Calculated properties

crystal	symmetry	case	functional	theoretical band gap [eV]	expt.
tetragonal ZnAg5	P4/mmm, tetragonal	-	DFT (LDA)	0.00	-
rhombohedral SrCaPBr	R3m, rhombohedral	same cell size and shape as SrCaAsBr	DFT-HSE06	2.49	-
rhombohedral ordered In0.5Ga0.5S	R3m, rhombohedral	-	HSE06+D3(BJ)	1.94	-
tetragonal ordered Cs0.5K0.5GaS2	I422, tetragonal	-	DD-PBE0+SOC	4.54	-
cubic ScZnNiIn	F-43m, cubic	-	DFT-HSE06	0.00	-
θ-Al2O3	C2/m, monoclinic	at 1.5 GPa	DFT-PBEsol	4.60	Al2O3 (θ, C2/m) at ambient pressure: band gap 7.4 eV
2H-MoTe2	-	ε_biax = -2% in the (0001) plane	PBEsol+DMFT	0.75	unstrained MoTe2 (P63/mmc): band gap 1.0 eV (indirect, bulk)
orthorhombic PbZrO3	Ima2, orthorhombic	-	DFT-HSE06	3.21	-